Mn_Ni substitutional defect at the (011) twin boundary of MnP-type NiSi, 3.01 solute atoms per nm²
functional: DFT-PBEsol
remark: the functionals differ on the solute's moment
magnetic moment of the Mn solute: 0.54 μB